{"compound": "gaseous BiF", "system": "name: bismuth monofluoride", "method": "B2GP-PLYP-D3(BJ)//ωB97X-D3(BJ)", "remark": "not checked against measurements", "IE_v [eV]": 8.35, "adiabatic ionization energy (AIE) [eV]": 8.34, "vertical electron affinity EA_v [eV]": 1.21, "electron affinity (adiabatic) [eV]": 1.36, "vertical detachment energy (VDE) of the anion [eV]": 1.36}
{"compound": "*CH₂NH → *CH₂N + *H over Ir(111)", "method": "harmonic transition-state theory on RPBE//rev-vdW-DF2", "log10 of the forward rate constant in s⁻¹ at 200 °C": 1.1, "log10 of the forward rate constant in s⁻¹ at 300 °C": 3.3, "log10 of the forward rate constant in s⁻¹ at 400 °C": 4.9, "log10(k_rev/s⁻¹) at 300 °C, per site at unit coverages": 2.2, "log10 of the reactive uptake coefficient per gas-surface collision at T = 300 °C": -6.8}
{"compound": "O interstitial in an amorphous In-Ga mixed oxide (In:Ga = 3:1 by moles of metal)", "system": "averaged across sites", "method": "DFT (r2SCAN)", "remark": "a learned potential made the glass; not checked against measurements, and a related check on crystals missed; the RPA puts such levels lower in energy", "(0/2−) CTL below the CBM [eV]": 0.49}
{"compound": "a shorted capacitor of wurtzite Al0.67Sc0.33N (0001) between Si-ended CoSi2(111) electrodes", "system": "8 cation planes thick, ordered alloy with zigzag chains of the rarer cation, fluorite-type CoSi2 strained to fit the film, abrupt single-domain model, polarized from bottom to top, with one N moved from the film's outermost layer into the electrode at the bottom interface, one per 83 Å², neutral cell", "method": "r2SCAN+rVV10", "remark": "not checked against measurements; an electrode reconstructed", "energy with that N displaced into the electrode, relative to leaving it in place [eV]": 3.09, "electrons transferred from defect to bottom-electrode atoms (Bader)": -0.94, "Bader electron transfer from the defect to the top electrode atoms": 0.13, "Bader charge of the moved N [e]": -2.19, "depth of the moved N past the electrode's first metal plane [Å]": 1.33}
{"compound": "P at the coincidence interface of Rh(111) with N-terminated TiN(111)", "system": "substituting for Rh 1.0 Å from the interface plane, one solute atom per 1.00 nm², matched at 16:13 surface cells, rotated by 13.9°, TiN strained by -0.4% and -0.4%", "method": "DFT (r2SCAN)", "remark": "not checked against measurements; an idealized interface, with no sites tried inside the TiN", "impurity segregation energy with respect to the substitutional position in bulk Rh (negative = attractive) [eV]": -0.24}
{"compound": "amorphous InGaZnO₄ with a low mass density of 5.53 g cm⁻³", "system": "O atom (neighbours Ga at 1.82 Å (which has 4 O), In at 2.16 Å (6 O), In at 2.28 Å (4 O); 2.71 Å from the defect) at interstitial H (charge -1; as H on metal; nearest metals In at 1.7 Å, Ga at 2.9 Å, In at 2.9 Å, Ga at 3.4 Å and Ga at 3.5 Å)", "method": "LAK on r2SCAN geometries", "remark": "such values missed their lab check; a learned potential made the glass; usually not the lowest form at this charge; includes a lasting rearrangement of the glass", "C_Q (e²qQ/h) of ¹⁷O [MHz]": 5.29, "electric field gradient asymmetry parameter": 0.59}
{"compound": "a Si dangling bond (backed by three C) near the interface of nitrided SiO2 on the polar faces of 4H-SiC", "system": "0.7 Å into the 4H-SiC from interface 1, the Si face, (0001), of 4H-SiC against nitrided SiO2, total charge 0, reaction: Si-H + H′2 → Si-H′ + HH′", "method": "DFT (r2SCAN)", "remark": "one path at one site in one model; the same calculation in HSE06 missed its lab check", "initial-state energy EIS referenced to the isolated neutral passivated dangling bond and H₂(g) [eV]": 0.29, "energy of the activated complex (ref. charge-neutral passivated site alone and free H₂) [eV]": 2.72, "energy of the final state with respect to the neutral passivated site alone and a free H₂ molecule [eV]": 0.29}
{"compound": "reaction Co(tmeda)Cl2* + Al* → Co(tmeda)Cl* + AlCl* on Al/Co-terminated CoAl(110)", "system": "tmeda: tetramethylethylenediamine", "method": "rev-vdW-DF2", "remark": "this method missed its lab check; the path may rise further; only an estimate, as no saddle converged; further bonds break past the saddle", "activation barrier from reactants adsorbed at infinite separation [eV]": 0.71}
{"compound": "HfO₂, tetragonal, S.G. P42/nmc, 12.5% of cation sites occupied by Ti", "system": "epitaxial constraint: polar phase (001), biaxial strain 0%, orientation of lowest energy for this phase, 1 SQS, Hf₂₈Ti₄O₆₄", "method": "r2SCAN+rVV10", "remark": "not checked against measurements; the tetragonal cell is distorted, and is tetragonal only on average", "pseudocubic short-axis length [Å]": 4.978, "pseudocubic lattice parameter bpc, with apc ≤ bpc ≤ cpc [Å]": 5.056, "length of the longest pseudocubic cell edge [Å]": 5.212}
{"compound": "amorphous In-Zn-O with In:Zn = 1:1", "system": "In atom (bonded to 6 O; 3.15 Å from the defect) at interstitial H (charge +1; as a hydroxyl; nearest metals In at 2.5 Å, In at 2.6 Å, In at 2.9 Å, In at 3.2 Å and Zn at 3.2 Å)", "method": "DFT (r2SCAN)", "remark": "such values missed their lab check, which had only other elements; a learned potential made the glass; includes a lasting rearrangement of the glass", "quadrupole coupling constant C_Q of ¹¹⁵In [MHz]": 237, "electric field gradient asymmetry parameter": 0.45}
{"compound": "one Zn atom on free-standing monolayer 1H-WSe2 with one Se vacancy in the upper face", "method": "HSE06+rVV10 on r2SCAN+rVV10 geometries", "remark": "not checked against measurements", "permeation barrier across the sheet, referenced to the lowest-energy site [eV]": 4.33}
{"compound": "bare anatase TiO₂(001)", "system": "etch step HBr(g) → Br (on 1 Ti) + H (on 1 O) (HBr splitting its H-Br bond, starting over Ti and O), A = 1.28 nm² per surface cell", "method": "r2SCAN+rVV10", "zero-point vibrational energy correction to the reaction energy, separated reactants to product [eV]": 0.13}
{"compound": "SiH₃(ads) → SiH₂(ads) + H(ads) on CoSi(100) with mixed Co/Si termination", "method": "rev-vdW-DF2", "remark": "not checked against measurements", "ΔE of reaction with adsorbates at infinite separation [eV]": 0.04}
{"compound": "W", "space_group": "Im3̄m, No. 229", "system": "B_i at the pure edge dislocation, b = (1/2)⟨111⟩,, b = 1/2⟨111⟩, line direction ⟨112⟩, slip plane (110), defect spacing of 7.7 Å along the line", "method": "r2SCAN on PBEsol geometries", "remark": "this method missed its lab check", "defect–dislocation interaction energy, with attraction counted as positive [eV]": 2.97}
{"compound": "ferroelectric orthorhombic HfO₂", "system": "N on the O site, lowest-energy structure taken separately for each charge", "method": "DD-r2SCAN", "remark": "not checked against measurements", "V_rel (q = -1, EF = VBM) [Å3]": 2.9, "relaxation volume for q = -1, EF at the CBM [Å3]": 1.1, "change in formation energy per unit tensile biaxial strain in the (001) plane for charge state -1 with the Fermi level at the valence band maximum [meV/%]": -39, "formation energy change per unit tensile strain under [100] uniaxial stress, q = -1, EF at the valence band maximum [meV/%]": 13}
{"compound": "thermal ALD cycle MoOCl₄/purge/O₂/purge/NH₃/purge for Mo growth on Mo(110)", "system": "doses: 10 Pa for 2 s then 100 Pa for 10 s then 100 Pa for 10 s, with 5 s purges", "method": "a mean-field microkinetic model on RPBE//rev-vdW-DF2 (worse than guessing on published processes)", "remark": "this model missed its lab check; saturation is unsure, as dense layers rebuild the surface; no growth of Mo, with solid Mo4O11 favoured; that may be false, as this functional puts deposition too far uphill", "net Mo GPC at 100 °C [atoms/nm²]": 0.00, "net Mo GPC at 200 °C [atoms/nm²]": 0.00, "net Mo GPC at 300 °C [atoms/nm²]": 0.00, "net Mo GPC at 400 °C [atoms/nm²]": 0.00}
{"compound": "amorphous In-Ga-Zn-O (In:Ga:Zn = 5:1:3)", "system": "metal with a share of the trapped electrons at interstitial H (charge -1; with two electrons trapped on metals)", "method": "DFT (r2SCAN)", "remark": "such values missed their lab check, which had only other elements; a learned potential made the glass; most sites may ionize in a larger cell; some sites aren't minima in HSE06; most sites include a lasting rearrangement of the glass; most sites are probably less stable than at charge +1", "mean absolute ¹¹⁵In NQCC (C_Q) for the 5 sites with 5 O in the first coordination shell [MHz]": 208}
{"compound": "wurtzite CdS", "space_group": "P6₃mc, No. 186", "system": "Cl on the S site, using elemental reference phases for the atomic chemical potentials", "method": "rev-vdW-DF2 with HSE06 band edges", "remark": "not checked against measurements", "formation energy (EF = Eg/2) [eV]": -0.77, "favored charge state for the Fermi level at the gap center [e]": 1}
{"compound": "Zn-doped InAs (F-43m, 5.6×10²⁰ cm⁻³, 3.12% of In sites substituted)", "system": "non-SOC calculation, ordered array of charge-neutral dopants, undoped r2SCAN+rVV10 cell parameters", "method": "DFT (r2SCAN)", "remark": "not checked against measurements", "free holes per dopant": 1}
{"compound": "amorphous SiO2 with 4.1 OH per nm², carrying the product of O-H* + MoOCl4 → O-MoOCl3* + HCl", "system": "reaction MoOCl3* + H2 → MoHCl3(OH)*, 1.45 nm² cell, gas at 10 Pa", "method": "transition-state theory on r2SCAN+rVV10", "remark": "not checked against measurements; one patch of a glass that a learned potential made; the product can fall back, so it assumes a further step that takes 1 s; the slab has a lower form; with estimated vibrations", "log10 of the site-normalised net rate (s⁻¹) at 150 °C, parallel reactions not considered": -24.6, "log10 of the site-normalised net rate (s⁻¹) at 250 °C, parallel reactions not considered": -22.1, "log10 of the site-normalised net rate (s⁻¹) at 350 °C, parallel reactions not considered": -20.4, "log10 of the site-normalised net rate (s⁻¹) at 450 °C, parallel reactions not considered": -19.1}
{"compound": "one added water molecule (whole or as two hydroxyls) in amorphous Ga-Zn oxide (Ga:Zn = 1:1)", "system": "at a site beside a void where it rests at charge 0 as two hydroxyls, with O bonded to Zn at 1.96 Å, Zn at 2.02 Å, Zn at 2.14 Å, and O bonded to Zn at 1.95 Å, Zn at 1.99 Å, Zn at 2.35 Å", "method": "hybrid DFT (HSE06)", "remark": "a learned potential made the glass; not checked against measurements, and a related check on crystals missed; one site in one model", "relative energy of the two-OH form (intact molecule taken as zero) [eV]": -0.13}
{"compound": "the aqueous cleavage of the Si-C bond of Si(OH)3-CH2NH2 (a cluster model of a low-k film, as made or after a plasma) by water", "system": "3 further explicit waters, in pure water, associative path", "method": "ωB97M-V/C-PCM//B3LYP-D4", "remark": "this method missed its lab check", "G(reactant complex) − G(separated reactants) at 25 °C [kJ/mol]": 6.6, "free energy of the Si–O bond-forming transition state TS1 relative to the isolated reactants at 25 °C [kJ/mol]": 53.3, "free energy of the adduct intermediate relative to the isolated reactants at 25 °C [kJ/mol]": 24.9, "Gibbs energy of the Si–C cleavage/H-transfer transition state (TS2) at 25 °C measured from the reactants at infinite separation [kJ/mol]": 98.0, "ΔG(separated reactants → product complex) at 25 °C [kJ/mol]": -102.1}
{"compound": "free pair of neutral sodium and strontium atoms", "system": "lowest-energy spin-unrestricted solution found", "method": "scalar-relativistic ωB97M-V", "remark": "unlike r2SCAN's", "N↑ − N↓ at 0.8 Å separation": 1}
{"compound": "Ga-site Ge near the a-Al₂O₃/a-InGa₃Zn₂O₈ interface", "system": "2.1 Å deep in a-InGa₃Zn₂O₈, measured from interface 1", "method": "hybrid DFT (HSE06)", "remark": "one site in one model; shallow levels aren't counted", "stable defect charge from VBM to CBM of amorphous InGa₃Zn₂O₈ [e]": 1}
{"compound": "cassiterite (SnO₂)", "system": "Si on the Sn site, charge +1, spin 1/2, about C2v symmetry, nucleus: Sn with 6 O at 2.05 to 2.12 Å, 3.64 Å from the atom with the most spin, mean of 2 alike", "method": "hybrid DFT (HSE06)", "spin-up minus spin-down electron count in the atom's Voronoi cell [electrons]": -0.001, "l = 1 component of the spin population in the atom's PAW sphere [electrons]": -0.001}
{"compound": "zincblende GaP", "system": "Ga vacancy, charge 0, spin 3/2, about Td symmetry, nucleus: Ga with 4 P at 2.36 to 2.37 Å, 5.98 Å from the atom with the most spin, mean of 12 alike", "method": "PBEsol on HSE06 geometries", "spin-up minus spin-down electron count in the atom's Voronoi cell [electrons]": 0.007}
{"compound": "wz-GaN:Zn,Zr with 4.17% Zn and 4.17% Zr as percentages of all cation sites", "system": "0 GPa, Ga₄₄Zn₂Zr₂N₄₈ quasirandom supercell, single configuration", "method": "r2SCAN+rVV10", "remark": "this method missed its lab check", "high-frequency dielectric constant perpendicular to the c axis": 5.54, "ε∞ parallel to c": 5.73}
{"compound": "the reaction CH3CHCHC* → CH2CHCHC* + H* on Al/Ni-terminated NiAl(110)", "method": "optB88-vdW//rev-vdW-DF2", "remark": "the same calculation in rev-vdW-DF2 missed its lab check", "forward barrier Ea,fwd, referenced to the adsorbed reactant [eV]": 0.90}
{"compound": "SiCl₄ on fluorinated monoclinic ZrO₂(1̄11) with 18.0 F/nm²", "system": "molecular adsorbate, areal density 0.75 nm⁻²", "method": "rev-vdW-DF2//r2SCAN+rVV10", "remark": "not checked against measurements; the surface is metastable, as it has a lower form", "adsorption energy, defined as E(adsorbate/surface) − E(surface) − E(free adsorbate) [eV]": -0.35}
{"compound": "Bi on Se's site in free-standing monolayer 2H-MoSe2", "method": "r2SCAN+rVV10", "remark": "such values missed their lab check", "(+/0) CTL above the VBM [eV]": -0.12, "(+/0) CTL below the CBM [eV]": 1.69, "(+1/0) transition level referenced to vacuum [eV]": -5.70, "(0/−) CTL above the VBM [eV]": 0.68, "(0/−) CTL below the CBM [eV]": 0.89, "(0/-1) transition level referenced to vacuum [eV]": -4.90}
{"compound": "cubic diamond (C)", "system": "B-B pair (B(C)–B(C)), lowest-energy structure taken separately for each charge", "method": "hybrid DFT (HSE06)", "Fermi level above EV at which the stable charge state changes between 0 and -1, for a hydrostatic volume change of -1.5% [eV]": 1.325, "Fermi level above EV at which the stable charge state changes between 0 and -1, for a hydrostatic volume change of +1.5% [eV]": 1.365, "charge transition level ε(0/-1) relative to the VBM at -2% biaxial strain in the (001) plane, most favorable defect orientation [eV]": 1.187, "charge transition level ε(0/-1) relative to the VBM at +2% biaxial strain in the (001) plane, most favorable defect orientation [eV]": 1.163, "Fermi level above EV at which the stable charge state changes between 0 and -1, for the lowest-energy defect orientation at -1% strain under uniaxial stress along [110] [eV]": 1.294, "Fermi level above EV at which the stable charge state changes between 0 and -1, for the lowest-energy defect orientation at +1% strain under uniaxial stress along [110] [eV]": 1.297}
{"compound": "the gas-phase ion-pair formation e⁻ + PMe2(SMe) → PMe(SMe)⁺ + CH3⁻ + e⁻", "method": "PBE0-D3(BJ)//ωB97X-D3(BJ)", "remark": "not checked against measurements", "thermochemical threshold at 0 K [eV]": 10.03}